Simulation summary

At the transition-state theory on rev-vdW-DF2//r2SCAN+rVV10 level, the reaction Si(OH)(OtBu)3 → C12H27O4Si* + H* (by O-H scission; Si(OH)(OtBu)3 = tris(tert-butoxy)(hydroxy)silane) at a full inhibitor layer of (dimethylamino)trimethylsilane (bound by SiMe3(NMe2) + H* → SiC3H9* + C2H7N; 2.8 per nm²), less one molecule per cell, on amorphous SiO2 with 4.1 OH per nm² (1.45 nm² cell, gas at 10 Pa) (remark: not checked against measurements; one patch of a glass that a learned potential made; the slab has a lower form; with estimated vibrations) shows a common logarithm of the net per-site reaction rate in s⁻¹ at 150 °C, competition from other reactions ignored of -14.9, a common logarithm of the net per-site reaction rate in s⁻¹ at 250 °C, competition from other reactions ignored of -12.8 and a common logarithm of the net per-site reaction rate in s⁻¹ at 350 °C, competition from other reactions ignored of -12.0.
According to RPBE//r2SCAN+rVV10, the reaction Hf(MeCp)2Me2 → Hf(MeCp)Me2* + MeCp* (Hf(MeCp)2Me2 = dimethylbis(methylcyclopentadienyl)hafnium) on pristine Cu(111) (1.48 nm² cell) (remark: not checked against measurements) has an adsorbed-product state energy with respect to the isolated reactants (with annealing of the surface) of 1.64 eV.
According to optB88-vdW//r2SCAN+rVV10, the reaction Al(iBu)3 → Al(iBu)2* + iBu* (Al(iBu)3 = triisobutylaluminium) at a full inhibitor layer of aniline (bound by aniline → C6H6N* + ½ H2; 2.7 per nm²), less one molecule per cell, on pristine W(110) (1.48 nm² cell) (remark: not checked against measurements; from a constrained structure, not a true saddle) has a saddle-point energy relative to the isolated reactants of -0.93 eV, an activation barrier from the adsorbed state of 0.88 eV and a shift of the transition-state energy by the inhibitor, inhibited less uninhibited surface, each at its best site of 1.62 eV.
According to r2SCAN+rVV10, dicarbonyl(cyclopentadienyl)(ethyl)ruthenium adsorbed on a full inhibitor layer of acetylacetone (enol) (bound by Hacac → C5H7O2* + ½ H2; 3.4 per nm²), less one molecule per cell, on bare TiN(100) (1.78 nm² cell) (remark: its electronic state is in doubt) has a d_min(O_molecule–Ti_surface) of 3.47 Å, a z(Ru, precursor) − z(top heavy atom, undisturbed layer) of 2.1 Å and a total Bader charge of the adsorbed molecule of -0.02 e.
According to optB88-vdW//r2SCAN+rVV10, bis(cyclopentadienyl)dimethylhafnium adsorbed on a full inhibitor layer of trimethoxy(propyl)silane (bound by Si(nPr)(OMe)3 → SiC6H15O3* + ½ H2; 1.9 per nm²) on bare Ru(0001) (1.57 nm² cell) (remark: not checked against measurements) has a molecular adsorption energy, E(surface + molecule) − E(surface) − E(molecule) of -0.84 eV.
According to ωB97M-V//r2SCAN+rVV10, the reaction O-H* + HfCp(NMe2)3 → O-Hf(C5H5)(NMe2)2* + HNMe2 (HfCp(NMe2)3 = (cyclopentadienyl)tris(dimethylamido)hafnium) on hydroxylated monoclinic HfO2(-111), with 2.3 terminal OH and 2.3 bridging OH per nm² (1.31 nm² cell) (remark: not checked against measurements) has a reaction energy with the products still adsorbed, referenced to the separated reactants of -1.78 eV, an overall reaction energy, separated reactants to separated products of -0.91 eV and a product desorption energy of 0.87 eV.
According to transition-state theory on r2SCAN+rVV10, the reaction Ru(CO)3(dmbd·H)* + H2 → RuH(CO)3(dmbd·H)* + H* (with that H on an atom that held the fragment) on amorphous WO3 with 4.1 OH per nm² (a model of tungsten's native oxide), carrying the product of O-H* + Ru(dmbd)(CO)3 → O-Ru(CO)3(dmbd·H)* (1.46 nm² cell, gas at 10 Pa) (remark: not checked against measurements; a by-product's leaving isn't counted; a product has no bond to the surface, and might desorb; an unconfirmed saddle; one patch of a glass that a learned potential made; other bonds change too; the product can fall back, so it assumes a further step that takes 1 s; with estimated vibrations) has a common logarithm of the net per-site reaction rate in s⁻¹ at 150 °C, competition from other reactions ignored of -10.8, a common logarithm of the net per-site reaction rate in s⁻¹ at 250 °C, competition from other reactions ignored of -10.3, a common logarithm of the net per-site reaction rate in s⁻¹ at 350 °C, competition from other reactions ignored of -10.3 and a common logarithm of the net per-site reaction rate in s⁻¹ at 450 °C, competition from other reactions ignored of -10.3.
At the transition-state theory on rev-vdW-DF2//r2SCAN+rVV10 level, the reaction WF5* + H2 → WHF4* + HF on amorphous Si₃N₄ slab with NH₂ and NH densities of 4.3 and 4.3 nm⁻² bearing the N-WF₅* species left when WF₆ reacts with N-H* and gives off HF (1.16 nm² cell, gas at 10 Pa) (remark: not checked against measurements; its edge-sharing tetrahedra may be unusually reactive; one patch of a glass that a learned potential made; the precursor's own reaction is doubtful; the slab has a lower form) shows an Arrhenius activation energy of the surface reaction starting from the adsorbed state at 250 °C of 1.30 eV, a log10 of the rate constant from the adsorbed state in s⁻¹ at 250 °C of -0.7, a log10 of the backward rate constant (s⁻¹) at 250 °C of 10.7, an activation energy from the local Arrhenius slope for gaseous product desorption at 250 °C of 0.56 eV, a log10 of the rate coefficient for desorption of the gaseous product in s⁻¹ at 250 °C of 9.6 and a lg of the reactive collision probability at the surface at 250 °C of -14.8.
According to r2SCAN+rVV10, the reaction MoO2(acac)* + H2 → MoHO(OH)(acac)* on amorphous MoO3 with 4.1 OH per nm² (a model of molybdenum's native oxide), carrying the product of O-H* + MoO2(acac)2 → O-MoO2(acac)* + Hacac (1.46 nm² cell) (remark: one patch of a glass that a learned potential made; the precursor's own reaction is doubtful) has a lower bound on the imaginary frequency of the transition state of 1511 cm-1.
According to transition-state theory on HSE06-D3(BJ)//r2SCAN+rVV10, H2 adsorbed on a full inhibitor layer of bis(dimethylamino)dimethylsilane (bound by SiMe2(NMe2)2 + H* → SiC4H12N* + C2H7N; 2.8 per nm²) on wurtzite-type CoO(0001) surface with a bridging OH coverage of 5.7 nm⁻² (model of the native oxide of Co) (1.40 nm² cell, gas at 10 Pa) (remark: r2SCAN+rVV10 missed its lab check on layers' densities and losses) has a base-10 logarithm of the equilibrium fractional coverage of the intact adsorbate at 250 °C, without reactions of -6.6.
According to transition-state theory on ωB97M-V//r2SCAN+rVV10, MoO2Cl2 adsorbed on a full inhibitor layer of pinacolborane (bound by HBpin + H* → BC6H12O2* + H2; 2.7 per nm²), less one molecule per cell, on a-Al₂O₃ with a surface OH coverage of 7.2 per nm² (1.11 nm² cell, gas at 10 Pa) (remark: not checked against measurements; one patch of a glass that a learned potential made; the slab has a lower form; with estimated vibrations) has a base-10 logarithm of the equilibrium fractional coverage of the intact adsorbate at 400 °C, without reactions of -2.5.
At the transition-state theory on optB88-vdW//r2SCAN+rVV10 (no better than guessing on published processes) level, the initial uptake of bis(ethylcyclopentadienyl)ruthenium with no inhibitor on bare NiAl(110) versus methylated amorphous SiO2 (a model of SiOCH), with 2.8 Si-CH3 and 1.4 OH per nm² (precursor at 10 Pa) (remark: r2SCAN+rVV10 missed its lab check on sticking probabilities; first steps on ideal surfaces, not a film's selectivity; one patch of a glass that a learned potential made; the slab may have a lower form; this approach missed its lab check on selectivity; uptake on NiAl(110) may be too high; uptake on SiOCH may be too high) shows a log₁₀ of the uptake selectivity ratio, NiAl(110) over SiOCH, at 250 °C of 11.5 and a log₁₀ of the uptake selectivity ratio, NiAl(110) over SiOCH, at 350 °C of 9.0.
According to transition-state theory on optB88-vdW//r2SCAN+rVV10 (no better than guessing on published processes), the initial uptake of SiHCl3 with no inhibitor on bare Si(100), with buckled dimers (p(2×2)) versus amorphous Si3N4 with 4.3 NH2 and 4.3 NH per nm² (precursor at 10 Pa) (remark: r2SCAN+rVV10 missed its lab check on sticking probabilities; first steps on ideal surfaces, not a film's selectivity; one patch of a glass that a learned potential made; the slab has a lower form; this approach missed its lab check on selectivity; uptake on Si3N4 may be too low) has a common logarithm of the uptake rate on bare Si normalized to that on Si₃N₄ at 400 °C of 0.8, a common logarithm of the uptake rate on bare Si normalized to that on Si₃N₄ at 500 °C of 0.8 and a common logarithm of the uptake rate on bare Si normalized to that on Si₃N₄ at 600 °C of 0.5.
According to transition-state theory on rev-vdW-DF2//r2SCAN+rVV10, the reaction SiMe3(NMe2) → SiMe3* + NMe2* (SiMe3(NMe2) = (dimethylamino)trimethylsilane) on (0001) facet of wurtzite-type ZnO bearing 5.6 bridging hydroxyl (OH) groups per square nanometer (1.08 nm² cell, gas at 10 Pa) (remark: this method missed its lab check on sticking probabilities; a lower path may exist; an unconfirmed saddle; other bonds change too; the polar slab has an unscreened field; the saddle may be that of another motion; with estimated vibrations) has a log10 of the backward rate constant (s⁻¹) at 250 °C of -2.4.
According to r2SCAN+rVV10, H2 adsorbed on a full inhibitor layer of ethanol (bound by EtOH + OH* → C2H5O* + H2O; 4.5 per nm²) on m-ZrO₂(1̄11) hydroxylated with 4.5 bridging OH nm⁻² (1.33 nm² cell) has an adsorption-induced dipole moment per cell, positive if its positive end points away from the surface of -0.01 e Å, a ZPVE contribution to the adsorption energy of 0.07 eV and a harmonic adsorption entropy at 250 °C and 1 bar of -87 J/(mol K).
At the r2SCAN+rVV10 level, HfCl4 adsorbed on a full inhibitor layer of aniline (bound by aniline → C6H6N* + ½ H2; 3.4 per nm²) on bare W-terminated (0001) surface of WC (0.88 nm² cell) (remark: the layer has a lower form) shows a shortest Hf–N distance between the molecule and an inhibitor (Hf in the molecule, N in the inhibitor) of 2.42 Å, a z(Hf, precursor) − z(top heavy atom, undisturbed layer) of 2.0 Å and a total Bader charge of the adsorbed molecule of -0.09 e.
According to r2SCAN+rVV10, bis(acetylacetonato)dioxomolybdenum adsorbed on clean distorted cubic-phase TaN(100) (1.54 nm² cell) (remark: a structure isn't fully relaxed; crowded by its periodic images; the adsorbed molecule has a nearly broken bond; the ideal slab's distortion is peculiar to this cell) has a d_min(O_molecule–Ta_surface) of 1.82 Å, a d_min(Mo_molecule–N_surface) of 2.15 Å, a d_min(C_molecule–Ta_surface) of 2.34 Å, a maximum relative elongation of the molecule's Mo–O bonds on adsorption of 111 % and a total Bader charge of the adsorbed molecule of -2.90 e.
At the HSE06-D3(BJ)//r2SCAN+rVV10 level, H2 adsorbed on Si(100)-(2×1), with one H on each dimer atom, carrying the product of Si-H* + Ru(tmm)(CO)3 → Si-Ru(CO)3(tmm·H)* (1.18 nm² cell) (remark: not checked against measurements; the precursor's own reaction is doubtful) shows a molecular adsorption energy, E(surface + molecule) − E(surface) − E(molecule) of -0.05 eV.
According to transition-state theory on rev-vdW-DF2//r2SCAN+rVV10, the reaction Ru(EtCp)2 → C14H17Ru* + H* (by C-H scission; Ru(EtCp)2 = bis(ethylcyclopentadienyl)ruthenium) at a full inhibitor layer of butanethiol (bound by BuSH → C4H9S* + ½ H2; 6.5 per nm²) on pristine NiAl(110) (0.92 nm² cell, gas at 10 Pa) (remark: not checked against measurements; a surface atom is drawn up, over an unknown barrier; an inhibitor lifts off the surface, over an unknown barrier; crowded by its periodic images; from a constrained structure, not a true saddle; includes a rearrangement of the surface; its electronic state is in doubt; the final products' energy is unknown; with estimated vibrations) has a common logarithm of the net per-site reaction rate in s⁻¹ at 150 °C, competition from other reactions ignored of -31.9, a common logarithm of the net per-site reaction rate in s⁻¹ at 250 °C, competition from other reactions ignored of -25.9 and a common logarithm of the net per-site reaction rate in s⁻¹ at 350 °C, competition from other reactions ignored of -21.7.
According to transition-state theory on r2SCAN+rVV10, the reaction C4H9S* → C4H8 + SH* at a full inhibitor layer of butanethiol (bound by BuSH → C4H9S* + H*; 3.6 per nm²) on adsorbate-free (111) surface of CoSi₂ whose outermost trilayer is Si-Co-Si (1.10 nm² cell) (remark: this method missed its lab check on layers' densities and losses; a higher saddle may lie on the way; a structure isn't fully relaxed) has a common logarithm of the preexponential factor (in s⁻¹) of the forward rate constant at 250 °C of 13.6 and a lg(k_forward/s⁻¹) at 250 °C of -1.4.
At the rev-vdW-DF2//r2SCAN+rVV10 level, AsH3 adsorbed on dimerized Ge(100)-(2×1) surface saturated with one H atom per dimer atom (1.28 nm² cell) (remark: not checked against measurements) shows a molecular adsorption energy, E(surface + molecule) − E(surface) − E(molecule) of -0.19 eV.
At the r2SCAN+rVV10 level, the reaction Ru(tmm)(CO)3 → C7H5O3Ru* + H* (by C-H scission; Ru(tmm)(CO)3 = tricarbonyl(trimethylenemethane)ruthenium) at a full inhibitor layer of 3-hexyne (bound by hexyne → C6H9* + ½ H2; 3.0 per nm²) on pristine Pt(111) (1.67 nm² cell) (remark: not checked against measurements; an unconfirmed saddle) shows a saddle-point energy relative to the isolated reactants of 2.18 eV, an activation barrier from the adsorbed state of 2.83 eV and a shift of the transition-state energy by the inhibitor, inhibited less uninhibited surface, each at its best site of 5.21 eV.